DFT results

Q: What does r²SCAN+rVV10 give for HfSe2Te2Ti [P3m1] (on the lattice of HfZrSe2Te2)?
A: The lowest optical phonon at the zone centre (negative if imaginary) is 18.81 cm⁻¹.